First-principles data

crystal  space group  case  method  remark  highest zone-center phonon [cm-1]
Cs2GeCl5I  I4mm  -0.75% biaxial strain in the (110) plane  DFT-PBEsol  without LO-TO splitting  298
AgAl5  P-1  -  DFT-PBEsol  without LO-TO splitting  323
ordered Nb0.4Ta0.6  C2/m  -  hybrid DFT (HSE06)  without LO-TO splitting  178
BaCuAuF6  C2  -  DFT-PBEsol  without LO-TO splitting  542